Calculated properties

crystal; symmetry; method; result
monoclinic praseodymium scandium borate; -; r²SCAN; "elastic modulus c44 32.6 GPa; elastic modulus c55 64.6 GPa; elastic modulus c66 93.0 GPa; elastic modulus c15 9.0 GPa; elastic modulus c25 21.7 GPa; elastic modulus c35 35.0 GPa"
YCs6S4; P63mc; r2SCAN+rVV10; formation energy -1.48 eV/atom